Computed values

At the PBEsol ΔSCF on r2SCAN+rVV10 geometries level, an N atom (in C6H23HfN6Ti; bonded to 2 H and Hf; accepting an H bond from N) of the adsorbed product of the step Hf-N-H* + Ti(NMe2)4 → Hf-N-Ti(NMe2)3* + HNMe2 (earlier: HfCl4 binds at N-H and loses Cl as HCl, then NH3 replaces the grafted group's Cl with NH2, releasing HCl (three times)) on β-Si3N4(0001) with 6.0 NH2 and 6.0 NH per nm² (coverage 0.67 per nm²) (remark: its lab check passed, but had no case like this; the product may have lower forms) shows a BE(N 1s) relative to E_vac of the surface prior to adsorption (single-line experimental calibration) of 400.95 eV and a N 1s binding energy shift relative to the substrate peak of 0.40 eV. According to PBEsol ΔSCF on r2SCAN geometries, an O atom (bonded to 3 Hf at 2.05 to 2.25 Å; 2.8 Å from the defect's centre; 4.3 Å into the amorphous HfO2 from the electrode's outer plane) at N on O's site (2.0 Å into the amorphous HfO2 from the electrode's outer plane) in a stack of amorphous HfO2 and amorphous SiO2 between TiN(001) electrodes with 1.7 more O per nm² (remark: atoms' shifts narrowly missed their lab check; one small model of the interface) has a ΔEB(O 1s) relative to the same atom in the defect-free system of -0.15 eV, a contribution of initial-state effects to the oxygen 1s XPS shift compared with the same atom without the defect of -0.12 eV and a final-state (screening) contribution to the O 1s binding energy shift relative to the same atom in the defect-free structure of -0.03 eV. At the ωB97M-V//ωB97X-D3(BJ) level, the gas-phase dissociation InMeEt⁺ → InEt⁺ + CH3 (remark: not checked against measurements) shows an energy of dissociation at 0 K of 2.39 eV. According to harmonic transition-state theory on r2SCAN+rVV10//rev-vdW-DF2, *SiClCH3 decomposition to *CH3 + *SiCl over the Si-terminated (021) facet of ZrSi2 (lattice constants c < a < b) (remark: the same calculation in rev-vdW-DF2 missed its lab check on barriers) has a log10(k1/s⁻¹), forward step, T = 200 °C of -2.8, a log10(k1/s⁻¹), forward step, T = 300 °C of -0.1, a log10(k1/s⁻¹), forward step, T = 400 °C of 1.8 and a 300 °C reverse rate constant per site at unit coverages, log10(k/s⁻¹) of -5.4. According to transition-state theory on rev-vdW-DF2//r2SCAN+rVV10, tetrakis(dimethylamido)hafnium adsorbed on a full inhibitor layer of (dimethylamino)dimethyl(octyl)silane (bound by SiMe2(nOct)(NMe2) → SiC12H28N* + ½ H2; 1.3 per nm²) on pristine Cu(111) (1.48 nm² supercell, gas pressure 10 Pa) (remark: not checked against measurements; with estimated vibrations) has a log10 θeq of the intact molecule at 250 °C, neglecting reactions of -9.5. According to rev-vdW-DF2//r2SCAN+rVV10, the reaction C3H9Si* + H2O → C3H10OSi + H* at a full inhibitor layer of (dimethylamino)trimethylsilane (bound by SiMe3(NMe2) + H* → SiC3H9* + C2H7N; 3.0 per nm²) on hydroxylated m-ZrO2(-111) surface (4.5 bridging OH/nm²) (1.33 nm² supercell) (remark: r2SCAN+rVV10 missed its lab check on layers' densities and losses; a lower path may exist) has an Ea from the adsorbed state of 1.12 eV and an ETS relative to the separated reactants of 0.43 eV. According to r2SCAN+rVV10, Al(NMe2)3 adsorbed on bare W(110) (coverage 0.88 per nm², intact) has a total Bader charge summed over the adsorbate atoms, net of nuclear charge of -0.02 e and an adsorption-induced work function change of -1.70 eV. At the r2SCAN + transition-state theory with r2SCAN vibrations level, orthorhombic Ru2Si (space group Pnma) (stoichiometric compound) (remark: this method missed its lab check on diffusion in compounds; a lower path may exist) shows an activation energy for net-transport (non-tracer) diffusion of whole formula units along the c axis at 300 °C of 3.76 eV, a base-10 logarithm of the formula-unit diffusion coefficient for net, non-tracer transport parallel to c, in cm²/s, at 100 °C of -50.5, a base-10 logarithm of the formula-unit diffusion coefficient for net, non-tracer transport parallel to c, in cm²/s, at 300 °C of -32.8, a base-10 logarithm of the formula-unit diffusion coefficient for net, non-tracer transport parallel to c, in cm²/s, at 400 °C of -27.8, a pre-exponential factor of the net-transport (non-tracer) diffusion coefficient of whole formula units along the c axis of 2 cm²/s and a diffusional activation volume, net transport of stoichiometric formula units rather than tracer, c direction of 0.90 atomic volumes. According to LDA on r2SCAN+rVV10 geometries, a free-standing (101) film of 6 cation layers cut from tetragonal (P42/nmc) HfO2 (indexed on a 3.6 × 3.6 × 5.2 Å cell, bare, doped with 1 Mg for Hf and 1 O vacancy per 45 Å² cell, dopants in the outermost cation layer) (remark: not checked against measurements; includes the doped film's leaving its phase) has a solution energy (taking up rock-salt MgO and giving off monoclinic HfO2) of -0.560 eV per Mg and a doping-induced change in the vacuum level difference (dopant-side surface minus opposite surface) of 1.79 eV. According to PBEsol, the cubic Ir(775) surface (space group Fm-3m) (stepped surface with (111) terraces, unreconstructed) (remark: not checked against measurements) has a workfunction of 5.44 eV. In the lab, Ir (fcc, Fm-3m) shows a work function of 5.27 eV (298 K). According to HSE06, wurtzite Al0.83Sc0.17N with La on 2.08% of the cation sites (stress-free, one quasi-random Al39Sc8LaN48 cell) (remark: the same calculation in r2SCAN+rVV10 missed its lab check) has a square of the thickness-mode electromechanical coupling factor kt of 12.2 %. At the transition-state theory on ωB97M-V//r2SCAN+rVV10 level, aniline adsorbed on amorphous HfO2 with 6.7 OH/nm² (1.19 nm² supercell) (remark: not checked against measurements; one patch of a glass that a learned potential made) shows an Arrhenius E_des for intact molecular desorption at 250 °C of 1.37 eV, a common logarithm of k_des in s⁻¹ for the molecularly adsorbed species leaving intact at 150 °C of 1.9, a common logarithm of k_des in s⁻¹ for the molecularly adsorbed species leaving intact at 250 °C of 5.1, a common logarithm of k_des in s⁻¹ for the molecularly adsorbed species leaving intact at 350 °C of 7.2 and a common logarithm of k_des in s⁻¹ for the molecularly adsorbed species leaving intact at 450 °C of 8.7. At the scalar-relativistic PBE0 level, an isolated system of one neutral hydrogen atom and one neutral silver atom (state: lowest found, energy reference: free atoms) (remark: not checked against measurements) shows a potential energy of interaction with the atoms 0.6 Å apart of 56.54 eV, a potential energy of interaction with the atoms 0.7 Å apart of 31.15 eV, a potential energy of interaction with the atoms 0.8 Å apart of 17.26 eV, a potential energy of interaction with the atoms 0.9 Å apart of 9.261 eV, a potential energy of interaction with the atoms 1 Å apart of 4.481 eV and a potential energy of interaction with the atoms 1.1 Å apart of 1.567 eV. At the CCSD(T)//ωB97X-D3(BJ) level, the gas-phase dissociative electron attachment e⁻ + TaMeCl2 → TaMeCl⁻ + Cl (remark: not checked against measurements; a ground state's spin is unsure) shows a 0 K thermochemical threshold energy of 3.77 eV. At the HSE06 level, a regular In-O bond near the interface of amorphous Al2O3 on amorphous InGaZn4O7 (2.0 Å into the amorphous InGaZn4O7 from interface 2, total charge 0, reaction: In-O + H2O → In-OH + H-O) (remark: one path at one site in one model; more than one step, with one saddle converged; not checked against measurements) shows a ΔETS vs. neutral site + H2O(g) of 0.99 eV. According to r2SCAN+rVV10, a neutral Si atom on Al's site in bare AlN(10-10) (1.23 nm² surface cell) (remark: this method missed its lab check) has a surface segregation energy from the 6th atomic layer, negative if favorable of -1.02 eV, an energy change on moving the atom from the sixth layer to the second layer of -1.26 eV, a segregation energy, 6th atomic layer → 3rd atomic layer (negative = favourable) of -0.42 eV and a segregation energy from the sixth to the fourth atomic layer, negative if favourable of -0.42 eV. According to r2SCAN+rVV10, rutile TiO2 with 1 Be_Ti and 1 V_O per 8-f.u. cell (most stable of the configurations tested, unstressed, P1 space group) (remark: not checked against measurements) has an effective number of neighbours coordinating titanium of 5.3, a largest titanium shift from the ideal position of 0.36 Å and a largest oxygen shift from the ideal position of 0.17 Å. At the r2SCAN+rVV10 level, interstitial Ti in alpha-GeSe (space group Pnma) (remark: this charge state isn't settled) shows a shortest Ti–Se bond length, q = +4 of 2.42 Å, a shortest Ti–Se bond length, q = +3 of 2.52 Å, a shortest Ti–Se bond length, q = +2 of 2.40 Å, a shortest Ti–Se bond length, q = +1 of 2.50 Å and a shortest Ti–Se bond length, q = -1 of 2.49 Å. At the B2GP-PLYP-D3(BJ)//ωB97X-D3(BJ) level, gaseous RhCl(NH2) (name: amidochlororhodium) (remark: not checked against measurements; an electronic state is unsure) shows an anion VDE of 2.46 eV. According to HSE06 on r2SCAN geometries, an O atom (bonded to 2 In and 1 Zn; 3.16 Å from the defect) at interstitial H (charge -1; as H on metal; nearest metals Zn at 1.6 Å, Zn at 1.7 Å, Zn at 2.9 Å, Ga at 3.2 Å and In at 3.5 Å) in amorphous InGaZnO_x (In/Ga/Zn molar ratio 1/1/4) (remark: such values missed their lab check; a learned potential made the glass; usually not the lowest form at this charge; includes a lasting rearrangement of the glass) has a ¹⁷O quadrupolar coupling constant C_Q of 5.30 MHz. At the HSE06 on r2SCAN geometries level, an O atom (bonded to 2 Ga and 1 Zn; 2.86 Å from the defect) at an O vacancy holding one H (charge -1; as H on metal; the missing O was bonded to 1 In, 1 Ga and 1 Zn; nearest metals In at 2.0 Å, Zn at 2.0 Å, Ga at 2.0 Å, Ga at 3.0 Å and Zn at 3.7 Å) in InGaZnO4 (amorphous, low density, 4.75 g/cm³) (remark: such values missed their lab check; a learned potential made the glass; it may ionize in a larger cell; metals trap two of the electrons, and in HSE06 such forms are almost never as stable as charge +1) shows a ¹⁷O quadrupolar coupling constant C_Q of 4.88 MHz. According to HSE06-D3(BJ) on r2SCAN+rVV10 geometries, a bilayer of WSSe (Se-W-S from the bottom) on MoSSe (Se-Mo-S from the bottom) midway between AbA BcB and AbA CaC stacking (sites lettered from the bottom, anions in capitals, strained to a common lattice) (remark: not checked against measurements) has a potential step (top vacuum minus bottom vacuum) of -1449.5 mV. According to rev-vdW-DF2, CHOH(ads) on Cl-precovered Mo(110) with an Cl areal density of 5.3 × 10^14 cm⁻² (surface cell area 1.12 nm²) (remark: this method missed its lab check on clean surfaces) has an energy of formation from CH4(g), H2O(g) and H2(g) of 1.40 eV. According to optB88-vdW//r2SCAN+rVV10, the reaction AcOH → OAc* + H* (by O-H scission; AcOH = acetic acid) on amorphous Ta2O5 with 4.7 OH/nm² (1.27 nm² supercell) (remark: not checked against measurements; one patch of a glass that a learned potential made; the slab has a lower form) has a reaction energy from the separated reactants to the adsorbed products of -1.30 eV. According to DLPNO-CCSD(T)/CBS//B3LYP-D4 plus ωB97M-V/SMD solvation, the process HF + Si(GeH3)2(SiH3)(SiH2OH) → SiH2F(OH) + SiH(GeH3)2(SiH3) in the aqueous phase (un-ionized molecules at 1 M in pure water, without explicit solvation) (remark: checked against only a few measurements; the continuum hydrates HF too weakly) has a change in Gibbs energy on reaction at 25 °C of -132.5 kJ mol⁻¹. According to r2SCAN + transition-state theory with r2SCAN vibrations, the Si vacancy on Lu-terminated CrB-type LuSi(010) (ideal cut, lowest-energy termination) (remark: this method missed its lab check on pure metals' adatoms; uses lower magnetic states in which it wasn't relaxed; this ideal face wouldn't be stable in equilibrium) has a log10 of the surface-defect hopping diffusivity in cm²/s at 300 °C, transverse to [001] of -27.2, a lg(δD) for surface mass transport, δD in cm³/s, T = 100 °C, across [001], stoichiometric crystal of -69.6, a lg(δD) for surface mass transport, δD in cm³/s, T = 300 °C, across [001], stoichiometric crystal of -48.1 and a lg(δD) for surface mass transport, δD in cm³/s, T = 400 °C, across [001], stoichiometric crystal of -42.1. At the r2SCAN+rVV10 level, a free-standing (0001) film of 7 cation layers cut from α (corundum, R-3c) Al2O3 (indexed on a 4.8 × 4.8 × 13.0 Å cell, 2×2 cell, bare, doped with 1 Y for Al per 78 Å² cell, dopants in the middle layers) (remark: not checked against measurements) shows an ECN_av(Y) of 5.5, an average bond length around yttrium of 2.131 Å, an avg. Y partial charge (Bader) of 2.18 e and a change in bond vectors far from the dopant atoms (mean) of 0.02 Å. According to r2SCAN on HSE06 geometries, a pair made of a germanium vacancy and an oxygen vacancy in argutite (GeO2) (charge -1, spin 1/2, about Cs symmetry, nucleus: Ge with 6 O at 1.87 to 1.90 Å, 1.9 Å from the atom with the most spin) has a ⁷³Ge NQCC (eQV_zz/h) of 11.2 MHz and an atomic spin population (Voronoi partitioning) of -0.009 electrons. At the r2SCAN level, the N_O substitutional defect in an Ru(0001)/amorphous Al2O3/Ru(0001) metal-insulator-metal stack (3-fold Al-coordinated site in a-Al2O3, 8.4 Å from the electrode's outermost plane at interface 1, 10.5×10¹³ cm⁻²) (remark: one site in one model) shows a charge state q(EF = EF,electrode) of -1 e, an electrons donated by the defect to the electrode (Bader) of -0.45, a charge state of the N atom by Bader charge partitioning of -2.45 e and a d_min of the N atom (bond to Al) of 1.83 Å. At the rev-vdW-DF2//r2SCAN+rVV10 level, the reaction [C4H12NSi]* + Mo(PhEt)2 → [C4H12NSi]Mo(PhEt)* + PhEt (Mo(PhEt)2 = bis(ethylbenzene)molybdenum) at a full inhibitor layer of bis(dimethylamino)dimethylsilane (bound by SiMe2(NMe2)2 + H* → SiC4H12N* + C2H7N; 2.1 per nm²) on amorphous SiO2 with 4.1 OH per nm² (1.45 nm² cell) (remark: not checked against measurements; one patch of a glass that a learned potential made; the slab has a lower form) shows a reaction energy including product desorption, relative to the separated reactants of 1.86 eV. According to r2SCAN, a Zn atom (bonded to 4 O; 2.40 Å from the defect) at interstitial H (charge -1; as a hydroxyl; nearest metals Zn at 2.4 Å, Zn at 2.6 Å, In at 2.7 Å, In at 2.7 Å and Zn at 2.8 Å) in amorphous InGaZnO_x (In/Ga/Zn molar ratio 2/1/3) (remark: not checked against measurements; a learned potential made the glass; it may ionize in a larger cell; metals trap two of the electrons, and in HSE06 such forms are almost never as stable as charge +1; includes a lasting rearrangement of the glass; without the cell's charged background, about 0.2 eV higher per unit of positive charge; with the core hole its sign may differ) has an initial-state Zn 1s binding energy relative to the average for zinc in the defect-free film of 0.08 eV and a Zn 1s BE shift (initial state only, same atom, defective minus pristine) of 0.17 eV. At the r2SCAN level, antisite rhenium on the aluminum sublattice in orthorhombic ReAl6 (space group Cmcm) (Al 8g site) shows a point-defect relaxation volume from a 224-site supercell calculation of -1.3 Å3, a d_min(defect–Re) of 2.58 Å and a Re defect-atom offset from the site center, Δr of 0.26 Å.